formula; space group; case; method; remark; isotropic ²⁷Al hyperfine coupling a [MHz]; axial ²⁷Al hyperfine coupling b (A∥ = a + 2b) [MHz]
wurtzite AlN; P63mc; B on Al's site next to interstitial N, charge 0, spin 1/2, about Cs symmetry, nucleus: Al with 5 N at 1.92 to 2.07 Å, 2.07 Å from the atom with the most spin; r2SCAN on HSE06 geometries; the isotropic part lacks core polarization; -10.9; 0.47